HSE06 predicts that extra O atom at an interstitial site near the amorphous ZrO$_2$/amorphous Al$_2$O$_3$ interface (2.7 Å into the amorphous Al2O3 from interface 1, bonded to 1 Al + 1 O at charge +2, bonded to 2 Al + 1 Zr at charge -2) (remark: one site in one model; its depth differs with its charge; this method missed its lab check) has an A$_{iso}$(17O) of the atom with the highest spin population, q = -1 of -56.3 MHz.

RPBE//r2SCAN+rVV10 predicts that the ligand transfer F* + CCl4 → Cl* + CFCl3, which hands Cl to a top Zr atom (originally bonded to 6 F) on β-ZrF$_4$(100) surface (1.54 nm² cell) (remark: r2SCAN+rVV10 missed its lab check on barriers) has a backward barrier from the adsorbed product state of 0.06 eV.